## hexagonal-diamond germanium [P63/mmc, #194]
PET-MAD-S 1.6 (machine-learned potential) results
C44: 30.93 GPa

## Sr2RuZrO6 [P4/mmm]
MACE-MPA-0 (machine-learned potential) results
C44: 60.93 GPa
Poisson's ratio ν_H in the Hill approximation: 0.295
longitudinal wave speed c_L in a polycrystal: 6.756 km/s
polycrystalline shear wave velocity: 3.643 km/s
Θ_D (elastic): 504.9 K